DFT results

the learned potential PET-MAD (at r²SCAN's structures) run on La5Ge3P (space group P63/mcm) finished: formation energy by a learned potential = -1.061 eV per atom, height by a learned potential above the mixture, or above the other try = 93 meV per atom, pressure by a learned potential at DFT's cell = -1.1 GPa
the learned potential PET-OMATPES (at r²SCAN's structures) run on Rh8Ni12V3B6 (space group Fm-3m) finished: formation energy by a learned potential = -0.372 eV per atom, height by a learned potential above the mixture, or above the other try = -29 meV per atom, pressure by a learned potential at DFT's cell = 0.6 GPa
the learned potential PET-MAD (at r²SCAN's structures) run on PtBaSi3 (space group I4mm) finished: formation energy by a learned potential = -0.661 eV per atom, height above the mixture of other formulas by a learned potential = 12 meV per atom, pressure by a learned potential at DFT's cell = 0.0 GPa
the learned potential PET-OMATPES (at r²SCAN+rVV10's structures) run on Mn4RbAsSe3 (space group Amm2) finished: formation energy by a learned potential = -0.805 eV per atom, height above the mixture of other formulas by a learned potential = 129 meV per atom, pressure by a learned potential at DFT's cell = 3.9 GPa